Computed values

CaHf2N3 (Pnma)
functional: r²SCAN
bulk modulus B: 209 GPa